| Compound | Space group | Method | Electron band mass [mₑ] |
|---|---|---|---|
| CsGeSbBr6 | P312 | r²SCAN+D3(BJ) | 0.70 |
| PtZnGe4N4 | P42/mcm | HISS | 1.44 |